Simulation summary

tetragonal GeInPd5 (P4/mmm), silver atom occupying a palladium lattice site (AgPd) (12-fold site), 1 in 20 by r2SCAN => substitution energy 0.31 eV
LiNbO3-type zinc metatitanate (R3c), lead atom occupying a titanium lattice site (PbTi), 1 in 8 by SG4 => substitution energy 6.98 eV